Computed values

compound & space group & system & functional & remark & result \\
\hline
ZnInGaO4 & R3m & Ta on In's site & DD-RSH-CAM + a hydrogenic model with r2SCAN's band mass & spin-orbit coupling matters here, and is left out; less sure for a partly filled d or f shell; the host's gap may be too wide & transition level ε(2+/+) measured from the VBM 4.36 eV; transition level ε(2+/+) measured down from the CBM 0.11 eV; transition level ε(+/0) measured from the VBM 4.44 eV; donor ionization energy (+/0) 0.03 eV \\
lanthanum-doped tetragonal ZrO2 (P42/nmc), 6.25% of cation sites, with O vacancies on 1.56% (compensating) plus 3.12% (uncompensated) of O sites & - & fully relaxed, single Zr30La2O61 SQS & DFT (PBEsol) & not checked against measurements & one third of the trace of the optical dielectric tensor 6.15 \\
W & Im-3m & random distribution of interstitial hydrogen, N_defects/N_sites = 6.0/100, static ions, directional average & r2SCAN + Kubo-Greenwood on PBEsol geometries & not checked against measurements & residual resistivity ρ0 4.4 micro-ohm cm; specific residual resistivity of the defects ρ0/c 0.73 μΩ cm per % of sites \\
gaseous YMe2 & - & name: dimethylyttrium & ωB97M-V//ωB97X-D3(BJ) & - & Y 5s contribution to the orbital occupied by the extra electron at the optimized anion geometry 61 %; Y 4d contribution to the orbital occupied by the extra electron at the optimized anion geometry 16 %; excess-electron MO fraction outside the free atoms' occupied AO shells (optimized anion) 18 %; rms radius of the anion orbital holding the extra electron after geometry relaxation 2.7 angstrom \\
diamond-cubic Ge & Fd-3m & (V_Ge + V_Ge) complex, at the measured lattice, charge -3, spin 1/2, about C1 symmetry, nucleus: Ge with 3 Ge at 2.50 to 2.52 Å, 5.36 Å from the atom with the most spin & PBEsol on HSE06 geometries & probably depends on the cell's size; sensitive to the k-mesh; the isotropic part lacks core polarization & isotropic ⁷³Ge hyperfine constant -46.9 MHz; ⁷³Ge anisotropic hf coupling A_aniso (A∥ = A_iso + 2A_aniso) -0.95 MHz \\
SiO2 on Si0.75Ge0.25(110) strained to Si & - & Si atom (bonded to 3 Si at 2.34 to 2.38 Å; 2.3 Å from the defect's centre; 2.5 Å into the Si0.75Ge0.25 from the interface) at a Si vacancy (charge -1; spin moment 1 μB; 4.5 Å into the Si0.75Ge0.25 from the interface) in a stack & HSE06 ΔSCF & atoms' shifts narrowly missed their lab check; one small model of the interface; the mean of any spin-split line; the frozen core made Si's shifts 12% too large in test molecules & Si 2p core-level shift relative to the same atom in the defect-free structure -1.40 eV \\
reaction CoHCl* + H* → CoCl* + H2* on the Al/Co-terminated CoAl(110) surface & - & - & r2SCAN+rVV10//rev-vdW-DF2 & the same calculation in rev-vdW-DF2 missed its lab check; the energy of spin polarization is rev-vdW-DF2's; the program warned about an electronic state; may be too high, as its change with spin is borrowed; only an estimate, as no saddle converged; the slab's lower magnetic state isn't used; the top lies below the separated reactants or products & activation barrier from reactants adsorbed at infinite separation 1.03 eV \\
gas-phase reaction YCl2(SMe) → YCl2 + SMe & - & - & ωB97M-V//PBE0-D3(BJ) & not checked against measurements & ΔH_diss(298 K) of the bond 364.3 kJ/mol; free energy change ΔG for the reaction at 298 K, 1 bar 319 kJ/mol; free energy change ΔG for the reaction at 500 K, 1 bar 286 kJ/mol; free energy change ΔG for the reaction at 700 K, 1 bar 252 kJ/mol \\
gaseous AlClF2 & - & 10 Pa in 100 Pa N2 & unimolecular rate theory on ωB97M-V//PBE0-D3(BJ) & this method missed its lab check on main-group rates & log10 of the upper-bound overall first-order rate of one-step unimolecular decomposition in s⁻¹ at 100 °C -54.4; log10 of the upper-bound overall first-order rate of one-step unimolecular decomposition in s⁻¹ at 200 °C -40.2; log10 of the upper-bound overall first-order rate of one-step unimolecular decomposition in s⁻¹ at 300 °C -31.0; log10 of the upper-bound overall first-order rate of one-step unimolecular decomposition in s⁻¹ at 400 °C -24.6 \\
CH3CH(CH3)NH2 adsorbed on Si-terminated CoSi2(111) & - & - & rev-vdW-DF2 & this method missed its lab check & adsorption energy E_ads (negative = bound) -1.24 eV; formation energy taking CH4(g), NH3(g) and H2(g) as reference states 0.84 eV \\
B1 TaC & - & point defect Ga_Ta & DFT (r2SCAN) & not checked against measurements & diagonal component of the isotropic elastic dipole tensor, P11 = P22 = P33 (positive for lattice expansion) -1.6 eV \\
amorphous SiO2 with 4.1 OH/nm² & - & reaction [C2H3O2]* + Mo(cht)(CO)3 → [C2H3O2]Mo(cht)(CO)2* + CO (Mo(cht)(CO)3 = tricarbonyl(cycloheptatriene)molybdenum) at a full inhibitor layer of acetic acid (bound by AcOH + OH* → C2H3O2* + H2O; 3.4 per nm²), 1.45 nm² surface unit cell & r2SCAN+rVV10 & an unconfirmed saddle; one patch of a glass that a learned potential made; the slab has a lower form & dTS(Mo–O), reacting atoms 2.32 angstrom; dTS(Mo–C), reacting atoms 2.57 angstrom \\
Sc(C2H5)I2(a) → ScI2(a) + C2H5(a), Al3Sc(111), Al/Sc termination & - & - & rev-vdW-DF2 & this method missed its lab check & activation energy from the adsorbed reactant 0.56 eV \\
Ga vacancy near the interface of Al2O3 on GaN(0001) & - & 6.1 Å into GaN from interface 1, Ga-polarity (0001) face of GaN touching Al2O3, 4 bonds to N & hybrid DFT (HSE06) & one site in one model; this method missed its lab check & trap energy ET − EV for the -1/-2 transition, with respect to the a-Al2O3 valence band 2.21 eV; depth of the (-1/-2) defect level below the conduction band edge of amorphous Al2O3 3.23 eV; -2/-3 CTL relative to the GaN VBM 2.23 eV; (-2/-3) charge transition level below the CBM of GaN 0.98 eV; trap energy ET − EV for the -2/-3 transition, with respect to the a-Al2O3 valence band 2.60 eV; depth of the (-2/-3) defect level below the conduction band edge of amorphous Al2O3 2.84 eV \\
amorphous-state AlOF & - & ligand transfer F* + TiCl4 → Cl* + TiFCl3, which hands Cl to a top Al atom (originally bonded to 4 F and 2 O), surface unit cell of 1.39 nm² & r2SCAN+rVV10 & not checked against measurements; one site of one small amorphous model; the starting site has a lower form & reactant adsorption energy before reaction (negative means binding) -1.53 eV; energy of the adsorbed products relative to the separated reactants, before desorption -0.56 eV; ΔE (separated reactants → separated products, most stable surface structure found) 0.12 eV \\
a-Si3N4 surface model with 4.3 NH2 sites and 4.3 NH sites per nm² & - & etch step (*N)2SiF2 + HF(g) → (*N)SiF3 + *NH (HF breaking the Si-N back bond, with a neighbouring group of the surface as the proton's relay; once the site has reacted with 1 HF; the site also has a dative bond to *NH), at the Si that starts bonded to F at 1.64, F at 1.68, N at 1.86, N at 1.96 and N at 1.97 Å, whose 1.86 Å bond breaks, 1.16 nm² cell & transition-state theory on RPBE//r2SCAN+rVV10 & r2SCAN+rVV10 missed its lab check on barriers; its edge-sharing tetrahedra may be unusually reactive; one patch of a glass that a learned potential made; one site of one small amorphous model; the surface is metastable, as it has a lower form & log10 of the forward rate per vacant site (s⁻¹) from the gas at a reactant partial pressure of 1 Torr and 250 °C -2.5; log10 of the forward rate per vacant site (s⁻¹) from the gas at a reactant partial pressure of 1 Torr and 600 °C -0.4; base-10 logarithm of the first-order rate constant in s⁻¹ for reaction of the adsorbed reactant at 25 °C -4.8; base-10 logarithm of the first-order rate constant in s⁻¹ for reaction of the adsorbed reactant at 250 °C 2.8; base-10 logarithm of the first-order rate constant in s⁻¹ for reaction of the adsorbed reactant at 600 °C 6.7 \\
free-standing (112) slab of tetragonal (P42/nmc) HfO2 with 8 cation layers & - & 2 O removed from each face of the 36 Å² slab cell with 2 F added for each one, indexed using cell edges of 3.6, 3.6 and 5.2 Å & PBEsol on r2SCAN+rVV10 geometries & not checked against measurements; it may have no barrier to the lower form; only metastable & specific surface energy (mean of both faces, relative to the crystal and free HF and H2O at 0 K) -0.6 J/m2; energy with respect to the bulk monoclinic (P21/c) phase and isolated HF and H2O molecules at 0 K -22.5 meV per cation; energy of the exchange reaction between the bare film and HF, evolving H2O, per O replaced by 2 F (negative if exothermic) -2.563 eV; magnitude of the vacuum potential step across the slab 0.03 eV \\
gaseous methoxo(methyl)bis(methylcyclopentadienyl)hafnium (Hf(MeCp)2Me(OMe)) & - & C atom (bonded to 3 H and O), free gas-phase molecule & RPBE ΔSCF on r2SCAN+rVV10 geometries & its lab check passed, but lacked some of these elements & C 1s CEBE (vs. vacuum, calibrated to one measured line) 291.62 eV; C 1s core-level shift with respect to C bound to 4 H atoms in gaseous CH4 0.78 eV \\
an isolated pair of neutral K and Pd atoms & - & lowest electronic state found, classical scattering by the repulsive part of the potential, by centre-of-mass energy & scalar-relativistic PBE0 & not checked against measurements & elastic momentum-transfer cross section Qm at 100 eV 3.89 Å²; elastic momentum-transfer cross section Qm at 300 eV 2.42 Å²; elastic momentum-transfer cross section Qm at 1000 eV 1.33 Å²; elastic momentum-transfer cross section Qm at 3000 eV 0.656 Å² \\
clean (110) surface of RuAl & - & surface Ru atom (bonded to 6 Al and 4 Ru, and to F and B of the adsorbate; 0.1 Å above the adsorbate-free surface's top heavy atom; one of 2 alike) beside intact adsorbed BF3, surface coverage 1.00 nm⁻² & RPBE ΔSCF on r2SCAN+rVV10 geometries & its lab check passed, but had no case like this & EB(Ru 3d5/2) − EB(substrate Ru 3d5/2) 0.01 eV \\
a-SiOCN containing 11 at.% H (Si40O40N18C10H14 cell) & - & reaction Si-C + H2O → Si-OH + H-C of one molecule with one Si-C bond, single site chosen for a low-energy transition state: bond length 1.98 Å, Si under attack with 3 O and 1 C neighbors, departing C with 2 H and 2 Si neighbors and angles to the bond of 101°, 102° and 140° & r2SCAN on r2SCAN+rVV10 geometries & the same calculation in r2SCAN+rVV10 missed its lab check on reaction energies; the glass is a bond-switching model & energy of reaction from the separated gas molecule and glass, negative when energetically favored -2.96 eV \\
the gas-phase reaction Y(tfac)3 → Y(tfac)2 + tfac & - & tfac: trifluoroacetylacetonato & r2SCAN-D4//PBE0-D3(BJ) & not checked against measurements; the functionals disagree widely; the program warned about an electronic state & ΔH_diss(298 K) of the bond 454.9 kJ/mol \\
HfZrO4 & Pc & vacancy of O, polar orthorhombic phase, Hf and Zr in alternate (001) planes, charge +1, spin 1/2, on the O site with 1 Hf and 2 Zr at a mean 2.11 Å, about C1 symmetry, nucleus: O with 2 Hf at 2.05 to 2.14 Å and 1 Zr at 2.13 Å, 3.21 Å from the atom with the most spin & r2SCAN on HSE06 geometries & - & ¹⁷O quadrupolar coupling constant CQ 1.17 MHz; integrated spin magnetization in the atom's Voronoi volume 0.047 electrons \\
uncovered (111) face of copper & - & surface Cu atom (bonded to 9 Cu, and to Al of the adsorbate; 0.1 Å above the adsorbate-free surface's top heavy atom; one of 2 alike) beside intact adsorbed AlBr3, surface coverage 1.14 nm⁻² & PBEsol ΔSCF on r2SCAN+rVV10 geometries & its lab check passed, but had no case like this & Cu 2p3/2 XPS peak position on a Fermi-referenced binding-energy scale calibrated with one measured line 932.76 eV; EB(Cu 2p3/2) − EB(substrate Cu 2p3/2) -0.05 eV \\
gas-phase dissociative electron attachment e⁻ + Si(nPr)F2 → Si(nPr)F⁻ + F & - & - & ωB97M-V//ωB97X-D3(BJ) & not checked against measurements & 0 K thermochemical limit for the reaction 4.66 eV \\
gaseous RuCl(CO) & - & name: carbonylchlororuthenium & PBE0-D3(BJ)//ωB97X-D3(BJ) & a ground state's spin is unsure & Eel(doublet) − Eel(quartet) 0.23 eV \\
gas-phase dissociative ionization e⁻ + Si(NMe2)2(OiPr) → Si(NMe2)(OiPr)⁺ + NMe2 + 2 e⁻ & - & - & PBE0-D3(BJ)//ωB97X-D3(BJ) & not checked against measurements & 0 K thermochemical limit for the reaction 9.62 eV \\
a Ge dangling bond (backed by three Ge) near the interface of HfO2 on Ge(001) & - & 0.7 Å into the Ge from interface 2, the lower (001) face of Ge against HfO2, total charge 0, reaction: Ge• + H2 → Ge-H + H & r2SCAN+rVV10 & one path at one site in one model; the released atom ends up bonded, not free; an end point may not be fully relaxed; not checked against measurements & relative energy of the initial state (zero: separated neutral dangling bond and H2 gas molecule) 0.34 eV; E(separated products) − E(separated reactants) 1.49 eV \\
the aqueous cleavage of the Si-N bond of Si(NHSiH3)2F-NHSiH3 (a cluster model of silicon nitride) by water (helped by H2PO4⁻) & - & 3 further explicit waters, etchant at 1 mol/L, associative path & ωB97M-V/C-PCM//B3LYP-D4 & this method missed its lab check & G(reactant complex) − G(separated reactants) at 25 °C 28.4 kJ/mol; ΔG of TS1 for Si-O bond formation at 25 °C with respect to the separate reactants 52.8 kJ/mol; free-energy difference at 25 °C (first intermediate, an adduct, minus separated reactants) 44.8 kJ/mol; Gibbs free energy change from the isolated reactants to the second transition state (hydrogen transfer) at 25 °C 47.3 kJ/mol; Gibbs free energy change from the separated reactants to the second intermediate, an adduct, at 25 °C 41.1 kJ/mol; ΔG(TS3, H transfer) vs. separated reactants at 25 °C 50.4 kJ/mol \\
CHCHCHCHCH on Si-terminated TaSi2(10-12) & - & - & rev-vdW-DF2 & this method missed its lab check & ΔEf [CH4(g)/H2(g) reference] 4.92 eV \\
monoclinic (P21/c) Hf0.5Zr0.5O2 with Nd on 12.5% of the cation sites and compensating vacancies on 3.12% of the O sites & - & stress-free, one quasi-random Hf14Zr14Nd4O62 cell & r2SCAN+rVV10 & - & mean static relative permittivity at constant strain 18.9; lowest principal low-frequency permittivity at constant strain, electronic plus ionic 16.2; ε2^S (static, ε1^S ≤ ε2^S ≤ ε3^S, principal values) 19.6; largest eigenvalue of the static dielectric tensor at fixed strain 21.0 \\
monoclinic ZrO2 & - & point defect Fe_Zr, lowest-energy structure taken separately for each charge & DD-r2SCAN & the supercell may bias an open shell's anisotropy; not checked against measurements & P_min (q = -1, EF at VBM), lowest principal value of the elastic dipole tensor Pij (P > 0 for expansion) -8.0 eV; P2 (principal elastic dipole components ordered P1 ≤ P2 ≤ P3, positive = expansive), q = -1, EF = E_VBM -2.5 eV; highest elastic dipole principal value for the defect with charge -1, Fermi level at the top of the valence band (expansion positive) 0.0 eV \\